Computed values

crystal	symmetry	method	calculated band gap Eg [eV]	expt.
CsIBr₂	R-3m, rhombohedral	HSE06	3.14	-
PtLaP	P6₃/mmc, hexagonal	HSE06	0.00	-
Pd₃Ta₂S₈	Pbam, orthorhombic	HSE06	1.55	-
Ba₄Sb₂O₉	P6₃/mmc, hexagonal	HSE06	4.70	-
Sr3CeS7	Imm2	HSE06	1.97	-
SrTe₂O₅	P2₁/c, monoclinic	r2SCAN	4.04	-
TiCsSeS₂	P-1, triclinic	HSE06	1.79	-
Tl2S5	P212121	HSE06	2.40	Tl2S5 (phase not stated): band gap 1.5 eV
Pt₂Rh₂Ti₃	C2/m, monoclinic	r2SCAN	0.00	-
ZrYTe₃	C2/m, monoclinic	HSE06	0.00	-
Li2ScPuO6	R3	HSE06	3.07	-
NbSr₂N₃	Cmc2₁, orthorhombic	HSE06	3.41	-
AcTl₂Na₃O₆	C2/m, monoclinic	HSE06	1.82	-
NaRu₂P₄O₁₄	P-1, triclinic	HSE06	0.00	-
U₃CdRb₂S₈	R3m, rhombohedral	r2SCAN+rVV10	0.37	-
CoFe₆Ge	R-3m, rhombohedral	r2SCAN	0.00	-